Simulation summary

At the PBE+D3(BJ) level, zinc-blende molybdenum mononitride shows a heat of formation of -0.08 eV atom⁻¹. Experiment gives MoN (phase not stated) a formation enthalpy of -70 kJ/mol.
According to PET-OMat-S (machine-learned potential), HgPb4SeTe4 (R3m) has a heat of formation of -0.33 eV atom⁻¹.